AgCuAl6 intermetallic [Fm-3m] / DFT-PBEsol (remark: doubtful) / mean density of states in a window of roughly ±0.4 eV centred on E_F: 0.387 states/eV per atom
ScTe [P63/mmc], Nb substituting for Sc, 1 in 16 / DFT-r2SCAN / mean density of states in a window of roughly ±0.4 eV centred on E_F: 0.680 states/eV per atom
B2 PdCu [Pm-3m], magnesium dopant on a palladium site (Mg_Pd), with 25% magnesium / DFT-HSE06 / mean density of states in a window of roughly ±0.4 eV centred on E_F: 0.233 states/eV per atom
Sc3Rh2In3 intermetallic [P-62m], tin dopant on an indium site (Sn_In), 1 of 9 replaced / optB88-vdW / mean density of states in a window of roughly ±0.4 eV centred on E_F: 0.629 states/eV per atom
Zr6CoSn2 intermetallic [P-62m], neutral antisite cobalt on the tin sublattice (Co_Sn), cell size N_atoms = 27 / DFT-HSE06 / mean density of states in a window of roughly ±0.4 eV centred on E_F: 0.769 states/eV per atom
TiTaW2 intermetallic [P-3m1] / DFT-r2SCAN / mean density of states in a window of roughly ±0.4 eV centred on E_F: 0.982 states/eV per atom
Ru5Pt intermetallic [P-62m], gold dopant on a ruthenium site (Au_Ru) (next to 3 Pt and 9 Ru), 1 of 30 replaced / DFT-PBEsol / mean density of states in a window of roughly ±0.4 eV centred on E_F: 0.964 states/eV per atom
Ti2Nb2Mo2CoCu [P-4m2] / DFT-HSE06 / mean density of states in a window of roughly ±0.4 eV centred on E_F: 0.559 states/eV per atom / degree of spin polarisation around E_F: 16.42 % / maximum spin magnetic moment on a single atom: 1.735 Bohr magnetons